Simulation summary

Ni3Ga (Pm-3m); r2SCAN, from the Fermi surface; mean plasma frequency 4.35 eV
trigonal FeCoSi (P-3m1, no. 164); r2SCAN, from the Fermi surface; mean plasma frequency 4.72 eV
Ni13Zn3 (I4/mmm); r2SCAN, from the Fermi surface; mean plasma frequency 5.03 eV
rhombohedral ScTiN2 (R-3m, no. 166); r2SCAN, from the Fermi surface; mean plasma frequency 5.69 eV
monoclinic Mn4Al3 (C2/m, no. 12); r2SCAN, from the Fermi surface; mean plasma frequency 3.05 eV
orthorhombic ZrIrSi (Pnma, no. 62); r2SCAN, from the Fermi surface; mean plasma frequency 2.88 eV
Heusler ScCo2Ga; r2SCAN, from the Fermi surface; mean plasma frequency 3.51 eV
monoclinic LaCu11Al (C2/m, no. 12); r2SCAN, from the Fermi surface; mean plasma frequency 4.27 eV
orthorhombic uranium tetraaluminide (Imma, no. 74); r2SCAN, from the Fermi surface; mean plasma frequency 2.54 eV
orthorhombic Rh5Ga2Ge (Pbam, no. 55); r2SCAN, from the Fermi surface; mean plasma frequency 2.54 eV
hexagonal Zr3Ti2Si3 (P6_3/mcm, no. 193); r2SCAN, from the Fermi surface; mean plasma frequency 2.26 eV
orthorhombic GdMnAl4 (Cmcm, no. 63); r2SCAN, from the Fermi surface; mean plasma frequency 3.05 eV